Computed values

Crystal & Space group & Case & Functional & Lowest optical phonon frequency at Γ (imaginary shown as negative) [cm⁻¹] \\
\hline
WO3 & Pm-3m & -1.5% uniaxial strain along [111] & PBE & -296.6 \\